First-principles data

Q: What does ωB97X-D3(BJ) give for gaseous C6H5I⁺ (doublet, cation of: iodobenzene)?
A: The C-I bond distance is 2.004 Å, the minimum bond length d_min(C–C) is 1.370 Å, the length of the longest carbon–carbon bond is 1.423 Å and the C-H bond distance is 1.083 Å.